{"compound": "subsurface interstitial P under the Si-terminated hexagonal MoSi2(10-11) surface", "system": "1.4 P atoms/nm², most stable site 2.15 to 4.3 Å deep", "method": "rev-vdW-DF2", "remark": "this method missed its lab check on pure metals; metastable, as a structure with a displaced host atom lies over 1 eV lower", "reaction energy ΔE for PH3(g) → absorbed P + 3/2 H2(g) (ΔE < 0 exothermic) [eV]": 4.14, "energy relative to the adsorbed state P* [eV]": 5.52}
{"compound": "subsurface interstitial N under the Al-terminated NiAl(100) surface", "system": "1.5 N atoms/nm², most stable site 2.15 to 4.3 Å deep", "method": "rev-vdW-DF2", "remark": "this method missed its lab check on pure metals; the clean slab may be magnetic", "reaction energy ΔE for NH3(g) → absorbed N + 3/2 H2(g) (ΔE < 0 exothermic) [eV]": 2.02}